We ran PBE+D3(BJ) on CdSn5O6 (Pmm2) and found that its calculated band gap is 0.00 eV. We ran r²SCAN on TiTaMo4 (P2/m, No. 10) ((001)-plane biaxial strain: -0.75%) and found that its density of states within about 0.2 eV of the Fermi level is 0.786 states/eV per atom, its energy relative to the unstrained cell is 1.977 meV/atom and its mean in-plane stress, positive in tension is -2.441 GPa. We ran SevenNet-l3i5 (machine-learned potential) on Sr2HfSnO6 (P4/m) and found that its elastic constant C44 is 88.53 GPa, its Poisson's ratio (Hill average) is 0.253, its longitudinal speed of sound in a polycrystal is 6.312 km/s, its transverse speed of sound in a polycrystal is 3.631 km/s and its elastic Debye temperature is 499.5 K. We ran PET-MAD-S 1.6 (machine-learned potential) on RbCdGeAs2 (P-1, No. 2) (-2.4% uniaxial strain parallel to [100]) and found that its energy relative to the unstrained cell is 1.576 meV/atom and its uniaxial stress, positive in tension is -0.760 GPa. We ran GGA-PBE on PtRhCo2 (R-3m, No. 166) and found that its density of states within about 0.2 eV of the Fermi level is 1.249 states/eV per atom, its mean Fermi velocity is 3.273 10⁵ m/s, its spin polarisation near the Fermi level is -54.60 %, its largest spin moment on one atom is 1.930 μB, its Drude plasma energy (mean over directions) is 6.382 eV and its Drude plasma energy (in the basal plane) is 7.038 eV. We ran r²SCAN+D3(BJ) on bcc Ca (remark: doubtful) and found that its Drude plasma energy (mean over directions) is 4.830 eV. We ran GGA-PBE on AlNO4 (P63mc) and found that its density is 1.932 g/cm³, its mean distance to the nearest neighbour is 1.414 Å, its lattice constant a is 5.042 Å, its lattice constant c is 8.199 Å and its mean distance from the N site to its 4 nearest neighbours is 1.351 Å. When Ba3ZrHf2O9 (Cmmm, No. 65) (at the lattice parameters of Ba3ZrTi2O9) is calculated with r²SCAN, the calculated smallest direct gap is 4.198 eV. We ran optB88-vdW on LiAgCl2 (R3m, No. 160) and found that its bulk modulus is 25 GPa. We ran Stillinger-Weber (force field) on Cd2HgS3 (I-4m2, No. 119) ((001)-plane biaxial strain: +2%) (remark: without LO-TO splitting) and found that its top optical phonon is 373 cm-1. We ran GGA-PBE on B2 TlCl and found that its calculated band gap is 2.19 eV. In experiments on it, the band gap is 3.2 eV (cubic). When HfZr3TiN5 (Cm, No. 8) (-2.4% uniaxial strain parallel to [001]) is calculated with GGA-PBE, the calculated band gap is 0.00 eV.